Within BEEF-vdW, cubic Ga1 Ru3 in #225 is found to have a lowest optical phonon at the zone centre (negative if imaginary) of 171.9 cm⁻¹.
triclinic As2 P1 Pb2 Sb1 Zn2 in #1 was studied in PET-OMAD-S (machine-learned potential), where its lowest optical phonon at the zone centre (negative if imaginary) equals 30.77 cm⁻¹.
Within PET-MAD-S 1.6+D3(BJ) (machine-learned potential), BiAt3 in R-3 is found to have a lowest optical phonon at the zone centre (negative if imaginary) of 25.04 cm⁻¹.
Ni7AuSn8 in P-3m1 was studied in DFT-PBEsol, where its lowest optical phonon at the zone centre (negative if imaginary) equals 57.27 cm⁻¹.
Within PET-OMat-S (machine-learned potential), Nb3Mn5Co3Zn in P3m1 is found to have a lowest optical phonon at the zone centre (negative if imaginary) of 99.44 cm⁻¹.
cubic Au1 Rh3 in #221 was studied in DFT-r2SCAN, where its lowest optical phonon at the zone centre (negative if imaginary) equals 130.3 cm⁻¹.
Pt3Mg in I4/mmm was studied in DFT-PBEsol, where its lowest optical phonon at the zone centre (negative if imaginary) equals 89.45 cm⁻¹.
tetragonal Cu1 Mn2 S4 Sn1 in #121 was studied in MACE-MPA-0 (machine-learned potential), where its lowest optical phonon at the zone centre (negative if imaginary) equals 62.48 cm⁻¹.